formula; symmetry; system; theory; remark; surface formation energy [J/m2]
GdO2; C2/m; (010) surface plane, t_film = 7.8 Å; rMS-RPBEl; doubtful: it includes the strain energy of another functional's geometry; 0.98
MnCu3Al6; P3m1; (11-20) surface plane, t_film = 6.1 Å; DFT (PBEsol); -; 1.47
Rh3Zn2Sb; P-3m1; (11-20) surface, 8.7 Å film; WC; doubtful: it includes the strain energy of another functional's geometry; 1.55
Rh2Ni; Pmmn; (010) surface plane, t_film = 9.2 Å; r2SCAN meta-GGA; -; 2.58
InGa2As2Sb; Imm2; (100) surface, 6.3 Å film; r2SCAN meta-GGA; -; 0.58
V4Au2CN; P-3m1; (10-10) surface plane, t_film = 5.0 Å; PBEsol+SOC; doubtful: it includes the strain energy of another functional's geometry; 2.73
FeCo3Ni3; R3m; (11-20) surface, 6.1 Å film; DFT (PBEsol); -; 2.77
Hf2AlC MAX phase; P63/mmc; (10-10) surface plane, t_film = 8.4 Å; r2SCAN+D3(BJ); doubtful: it includes the strain energy of another functional's geometry; 2.73
V5Si3; I4/mcm; (101) surface, 8.4 Å film; HSEsol; doubtful: it includes the strain energy of another functional's geometry; 2.63
IrRh2Pt; R-3m; (11-20) surface plane, t_film = 12.2 Å; DFT (PBEsol); -; 2.86
MgAu2Bi; P4/mmm; (110) surface plane, t_film = 4.8 Å; BEEF-vdW; doubtful: it includes the strain energy of another functional's geometry; 0.61
LaY4Al2; R-3m; (11-20) surface plane, t_film = 8.0 Å; SevenNet-l3i5 (machine-learned potential); -; 0.68
GeSiCSn; Pmm2; (010) surface plane, t_film = 9.4 Å; r2SCAN+D3(BJ); -; 1.38
NiCuZnAl; P4mm; (110) surface, 6.1 Å film; r2SCAN-L; doubtful: it includes the strain energy of another functional's geometry; 1.34
NbIr8; I4/mmm; (100) surface plane, t_film = 8.2 Å; DFT (PBEsol); -; 3.40
ScInZnSe3; Cmcm; (110) surface plane, t_film = 3.7 Å; optPBE-vdW; doubtful: it includes the strain energy of another functional's geometry; 0.60
CoNi4Cu; P4/mmm; (101) surface plane, t_film = 9.6 Å; HSE06 hybrid DFT; doubtful: it includes the strain energy of another functional's geometry; 1.25
KBH4; P42/nmc; (001) surface, 6.5 Å film; DFT-LDA; -; 0.18
In3Te; R-3m; (11-20) surface plane, t_film = 4.1 Å; DFT (PBEsol); -; 0.41
BaIr4In6; I-42m; (100) surface, 10.5 Å film; PET-MAD-S 1.6 (machine-learned potential); -; 1.50
BaThSb2; R-3m; (11-20) surface plane, t_film = 11.5 Å; r2SCAN meta-GGA; -; 0.87
LaCuAlSi2; I-4m2; (100) surface plane, t_film = 8.1 Å; r2SCAN meta-GGA; -; 1.09
BaIrO3; P63mc; (10-10) surface plane, t_film = 14.8 Å; MACE-MPA-0 (machine-learned potential); doubtful: the cells may differ in a second way, such as a distortion that only some of them made, so their differences needn't come from the stated change; 0.50
PbSe; P63/mmc; (10-10) surface plane, t_film = 3.6 Å; DFT-LDA; doubtful: it includes the strain energy of another functional's geometry; 0.52